Calculations on PtPd2NiGe4 (space group Pm, no. 6) (under uniaxial strain of +4.5% in the [001] direction) with SOGGA yield a cell volume per atom of 15 Å3/atom.
With SCAN, we obtain for TlNbF8 (space group Amm2, no. 38) (remark: doubtful: it includes the strain energy of another functional's geometry) a heat of formation of -2.6 eV/atom.
With r2SCAN, we obtain for Ag2ZnF4 (space group I4/mmm, no. 139) a mh* (harmonic average over directions) of 2.226 m_0.
With PBEsol, we obtain for Heusler UNi2In ((001) biaxial strain, ε = +1.2%) (remark: without LO-TO splitting) a top zone-centre optical mode of 163 cm^-1.
Calculations on V6Ga2C (space group I4/mmm, no. 139) ((100) biaxial strain, ε = +1.5%) with PBEsol (remark: doubtful: the cells may differ in a second way, such as a distortion that only some of them made, so their differences needn't come from the stated change) yield a density of states N(E) averaged over approximately EF ± 0.2 eV of 0.729 states/eV per atom, an elastic strain energy of -0.031 meV per atom and a mean biaxial stress (tension positive) of 1.509 GPa.
Calculations on HfWO5 (space group C2/m) (Cm order with 71% unlike pairs) with r2SCAN yield a heat of formation of -2.9 eV/atom.
With r²SCAN+D3(BJ), we obtain for O (space group I4/mmm, no. 139) (pressurized to 6 GPa) a density of states N(E) averaged over approximately EF ± 0.2 eV of 0.345 states/eV per atom and a Fermi-surface average of vF of 6.152 10⁵ m/s.
Calculations on WCu3 (space group Pmmn, no. 59) (lattice parameters set to WNi3 values) with TPSS yield a computed E_gap of 0.0 eV.